{"compound": "rhombohedral WNb2TaO6", "space_group": "R3", "method": "r2SCAN+D3(BJ)-ATM", "remark": "doubtful: the cell and its end members may not have kept one structure", "energy of mixing ΔE_mix (reference states: Nb3WO6 and Ta3WO6, both in space group R3) [meV per atom]": -1.778}